At the r²SCAN level, hexagonal FeAl6Si2 in P-62m shows an incompressibility of 102 GPa.

At the r²SCAN level, HfBe in Cmcm shows an incompressibility of 122 GPa.

At the r2SCAN+rVV10 level, Ba2AuAs2 in C2/m shows an incompressibility of 50 GPa.

At the r²SCAN level, tetragonal BaSrRuO4 in I4mm shows an incompressibility of 132 GPa.